DFT results

PBEsol gives cubic perovskite caesium magnesium fluoride (uniaxial strain ∥ [111]: -1.5%) a V/N of 14 Å³ per atom.
PBE+U gives Ba4CaV5O15 (space group P4/m) a unit-cell edge length a of 8.845 Å and a lattice parameter c of 4.018 Å.
MACE-MPA-0 (machine-learned potential) predicts that InGaNSb (space group P3m1, No. 156) ((0001)-plane biaxial strain: -3%) has a V/N of 22 Å³ per atom.
LDA predicts that Mo2Se3Te (space group P3m1) (-3% biaxial strain in the (0001) plane) has a V/N of 20 Å³ per atom.